DFT results

At the r2SCAN level, CaAg4Zn2Al in R-3m, no. 166 shows a colour CIELAB (L*) of 85, a colour CIELAB (a*) of 3, a colour CIELAB (b*) of 2 and a colour CIELAB (C*) of 4.
At the r2SCAN level, SrMg2Sn2 in P4/nmm shows a colour CIELAB (L*) of 78, a colour CIELAB (a*) of -5, a colour CIELAB (b*) of 3 and a colour CIELAB (C*) of 5.
According to r2SCAN, AgIn2 in I41/amd, no. 141 has a colour CIELAB (L*) of 93, a colour CIELAB (a*) of 0.00, a colour CIELAB (b*) of 2 and a colour CIELAB (C*) of 2.
According to r2SCAN, CaAuCdIn in Cmc21, no. 36 has a colour CIELAB (L*) of 80, a colour CIELAB (a*) of -1, a colour CIELAB (b*) of -5 and a colour CIELAB (C*) of 5.